tetragonal Ge2CO2 in #119 / HSE06 / calculated electronic band gap 2.8 eV
MnAlGe, (001) film, about 12 Å thick, with Ga for the outermost Al / PBEsol / calculated electronic band gap 0.0 eV